Crystal & Space group & Method & Remark & ΔH$_f$ [eV atom⁻¹] \\
\hline
Ti$_2$Si$_4$C$_5$ & R$\bar{3}$m & r²SCAN+SOC & doubtful: it includes the strain energy of another functional's geometry & -0.32 \\
Zn3GeO4 & R3m & DFT-PBE & doubtful: it includes the strain energy of another functional's geometry & -1.23 \\
V$_3$As$_2$Se$_3$ & P$\bar{6}$2m & DFT-PBEsol & not the ground state & -0.29 \\
Mg$_3$SeTe$_2$ & Imm2 & DFT-r2SCAN & doubtful: it includes the strain energy of another functional's geometry & -1.18 \\
BaCaCd$_2$O$_4$ & P4/mmm & DFT-PBE & - & -1.68 \\
SrMg$_2$Al$_2$ & Cm & PET-OMat-S (machine-learned potential) & - & -0.09 \\
WMoS$_6$ & Pmma & DFT-PBEsol & doubtful: it relaxed to a cell whose proportions differ from the given one's by over 8% & -0.11 \\
lithium gallium sulfide & R3m & PBE+D3(BJ) & doubtful: it includes the strain energy of another functional's geometry & -1.01 \\
Ca$_4$SeTe$_3$ & P$\bar{4}$m2 & rSCAN & doubtful: it includes the strain energy of another functional's geometry & -1.72 \\
ZrNbO$_2$ & P$\bar{6}$ & DFT-PBE & - & -2.12 \\
LiLaTiNbO$_6$ & F$\bar{4}$3m & SevenNet-0 (machine-learned potential) & - & -2.81 \\
Heusler VFe$_2$Sn & - & DFT-PBEsol & not the ground state & -0.08 \\
Na2Mn2AsBi & P4mm & DFT-PBE & - & -0.12 \\
TaNb3N4 & Pmm2 & DFT-r2SCAN & doubtful: it includes the strain energy of another functional's geometry & -1.34 \\
strontium magnesium tungstate & P4/mbm & DFT-PBE & doubtful & -2.60 \\
InAlO$_3$ & P6$_3$/mmc & DFT-PBE & doubtful: it includes the strain energy of another functional's geometry & -2.22 \\